{"formula": "Mg and Si co-doped wurtzite GaN (16.7% and 16.7% of cation sites, respectively)", "case": "stress-free, one quasi-random Ga32Mg8Si8N48 cell, single domain", "xc": "PBEsol", "remark": "not checked against measurements", "elastic constant C11 [GPa]": 322, "elastic constant C12 [GPa]": 123, "elastic constant C13 [GPa]": 94, "elastic constant C33 [GPa]": 339, "elastic constant C44 [GPa]": 88}
{"formula": "Ca and Hf co-doped wurtzite GaN (16.7% and 16.7% of cation sites, respectively)", "case": "(0001) film at -2% biaxial strain, one quasi-random Ga32Ca8Hf8N48 cell, single domain", "xc": "LDA", "remark": "not checked against measurements", "elastic constant C11 [GPa]": 259, "elastic constant C12 [GPa]": 138, "elastic constant C13 [GPa]": 125, "elastic constant C33 [GPa]": 267, "elastic constant C44 [GPa]": 54}
{"formula": "aluminum-doped Hf0.5Zr0.5O2 in the polar Pca2_1 phase, Al on 6.25% of cation sites with compensating V_O on 1.56% of O sites", "case": "(001) film at +1% biaxial strain, one quasi-random Hf15Zr15Al2O63 cell, single domain, axis 1 the long one and 3 along the polarization as counted from fluorite", "xc": "LDA", "remark": "not checked against measurements", "elastic constant C11 [GPa]": 310, "elastic constant C22 [GPa]": 382, "elastic constant C33 [GPa]": 378, "elastic constant C23 [GPa]": 128, "elastic constant C13 [GPa]": 100, "elastic constant C12 [GPa]": 117}
{"formula": "polar orthorhombic (Pca21) ZrO2 with Ce on 12.5% of the cation sites", "case": "(111) film at -2% biaxial strain, one quasi-random Zr28Ce4O64 cell, single domain, axis 1 the long one and 3 along the polarization as counted from fluorite", "xc": "r2SCAN+rVV10", "remark": "not checked against measurements", "elastic constant C11 [GPa]": 387, "elastic constant C22 [GPa]": 390, "elastic constant C33 [GPa]": 374, "elastic constant C23 [GPa]": 140, "elastic constant C13 [GPa]": 138, "elastic constant C12 [GPa]": 167}
{"formula": "manganese-doped HfO2 in the polar Pca2_1 phase, Mn on 3.12% of cation sites with compensating V_O on 1.56% of O sites", "case": "stress-free, one quasi-random Hf31MnO63 cell, single domain, axis 1 the long one and 3 along the polarization as counted from fluorite", "xc": "LDA", "remark": "not checked against measurements", "elastic constant C11 [GPa]": 410, "elastic constant C22 [GPa]": 399, "elastic constant C33 [GPa]": 395, "elastic constant C23 [GPa]": 136, "elastic constant C13 [GPa]": 132, "elastic constant C12 [GPa]": 164}
{"formula": "lanthanum-doped wurtzite Al0.75Sc0.25N (16.7% of cation sites)", "case": "(0001) film at 0% biaxial strain, one quasi-random Al28Sc12La8N48 cell, single domain", "xc": "r2SCAN", "remark": "not checked against measurements", "elastic constant C11 [GPa]": 220, "elastic constant C12 [GPa]": 126, "elastic constant C13 [GPa]": 112, "elastic constant C33 [GPa]": 215, "elastic constant C44 [GPa]": 66}
{"formula": "Ca and Ti co-doped wurtzite AlN (16.7% and 16.7% of cation sites, respectively)", "case": "(0001) film at +1% biaxial strain, one quasi-random Al32Ca8Ti8N48 cell, single domain", "xc": "r2SCAN+rVV10", "remark": "not checked against measurements", "elastic constant C11 [GPa]": 279, "elastic constant C12 [GPa]": 127, "elastic constant C13 [GPa]": 111, "elastic constant C33 [GPa]": 224, "elastic constant C44 [GPa]": 90}
{"formula": "FE-phase HfO2 (Pca21) with [Sr] = 6.25% of cation sites, compensating [V_O] = 3.12% of O sites and the dopants filling consecutive cation c-planes one by one", "case": "stress-free, Hf30Sr2O62 cell, single domain, axis 1 the long one and 3 along the polarization as counted from fluorite", "xc": "LDA", "remark": "not checked against measurements", "elastic constant C11 [GPa]": 398, "elastic constant C22 [GPa]": 343, "elastic constant C33 [GPa]": 370, "elastic constant C23 [GPa]": 115, "elastic constant C13 [GPa]": 133, "elastic constant C12 [GPa]": 159}